{"compound": "AuFeTe₂", "space_group": "Cm, #8", "method": "SevenNet-0 (machine-learned potential)", "remark": "doubtful", "volume [A^3/atom]": 28.7}
{"compound": "TaVNb₂O₁₀", "space_group": "Cm, #8", "system": "at 5 GPa", "method": "DFT (r2SCAN)", "ρ [g/cm^3]": 5.451, "mean nearest-neighbour (NN) spacing [Å]": 1.843, "ΔV/V_0 [%]": -5.317}